amorphous SiO₂ surface carrying 4.1 × 10¹⁴ OH/cm², band of the symmetric Si-Cl stretch of Cl bonded to Si (mixed with the motion of the slab's own bonds; skeletal bend at Si bonded to three Cl and O; one mode per cell) at the reacting site after the step O-H* + SiCl4 → O-SiCl3* + HCl, 1.5 nm² cell by r2SCAN+rVV10 (remark: one small patch, and a learned potential made the glass; the product may have lower forms) => average interatomic distance in the bonds that stretch 2.029 Å, Cartesian spring constant between the bonded atoms along the internuclear axis 15.6 eV/Å²
β-Si₃N₄(0001) with NH₂ and NH coverages of 6.0 and 6.0 nm⁻², band of the symmetric C-H stretch of CH3 bonded to C (3 modes per cell) at the reacting site after the step N-H* + Hf(NEtMe)4 → N-Hf(NEtMe)3* + HNEtMe, 1.5 nm² cell by r2SCAN+rVV10 (remark: the product may have lower forms) => average interatomic distance in the bonds that stretch 1.094 Å, Cartesian spring constant between the bonded atoms along the internuclear axis 29.5 eV/Å²
clean Ge(001)-(2×1) surface, band of the Si-H stretch of SiH3 bonded to Si (the lower in wavenumber of 2 such; one mode per cell) at the reacting site after the step Si2H6(g) → Si2H5* + H* (at neighbouring atoms of two dimers in one row (bare Ge and bare Ge)), 2.6 nm² cell by rev-vdW-DF2 (remark: the product may have lower forms) => average interatomic distance in the bonds that stretch 1.508 Å
clean monoclinic HfO₂(-111) surface, band of the C-H stretch of CH3 bonded to N (the highest in wavenumber of 3 such; one mode per cell) at the reacting site after the step SiMe3(NMe2) → SiMe3* + NMe2*, 1.3 nm² cell by rev-vdW-DF2 (remark: the product may have lower forms) => average interatomic distance in the bonds that stretch 1.094 Å
otherwise clean Si(001)-(2×1) surface, band of the Ge-H stretch of GeH bonded to three Si (one mode per cell) at the reacting site before the step H* + H* → H2(g) (at the two atoms of one dimer (Si-H and Ge-H)), 2.4 nm² cell by PBEsol => average interatomic distance in the bonds that stretch 1.547 Å
hydroxylated α-Al₂O₃(0001) surface with 15.3 bridging OH groups per nm², band of the C-C stretch of CH bonded to two C and Hf (mixed with the C-C stretch of CH bonded to two C; bend of CH bonded to two C and Hf; the 3rd highest in wavenumber of 4 such; one mode per cell) at the reacting site after the step O-H* + Hf(MeCp)2Me(OMe) → O-Hf(MeCp)2(OMe)* + CH4, 1.4 nm² cell by PBEsol (remark: the product may have lower forms) => average interatomic distance in the bonds that stretch 1.446 Å
bare AlN(10-10), band of the antisymmetric Al-N stretch of N bonded to two Al and Mo (mixed with the skeletal bend at Mo bonded to Cl, N and two O; one mode per cell) at the reacting site after the step MoO2Cl2 → MoO2Cl* + Cl*, 0.9 nm² cell by PBEsol (remark: the product may have lower forms) => average interatomic distance in the bonds that stretch 1.894 Å
bare Ru(0001), band of the C-H stretch of CH3 bonded to Ru and Si (the highest in wavenumber of 3 such; 2 modes per cell) at the reacting site before the step Cl* + SiMe3* → SiMe3Cl (earlier: SiMe3Cl dissociates at its bond to Cl), 1.0 nm² cell by PBEsol => average interatomic distance in the bonds that stretch 1.103 Å
diamond(100)-(2×1), with one H on each dimer atom, band of the C-H stretch of CH bonded to three C (mixed with the motion of the slab's own bonds; 16 modes per cell), 1.0 nm² cell by r2SCAN+rVV10 => average interatomic distance in the bonds that stretch 1.097 Å, Cartesian spring constant between the bonded atoms along the internuclear axis 28.9 eV/Å²